Calculated properties

Ga$_{6}$P$_{4}$SbAs (No. 21) by r2SCAN -> theoretical electronic band gap 1.16 eV
C$_{3}$H$_{5}$Br$_{5}$NNb (No. 33), in the C$_{3}$H$_{5}$Cl$_{5}$NNb lattice by r²SCAN+D3(BJ) -> theoretical electronic band gap 1.91 eV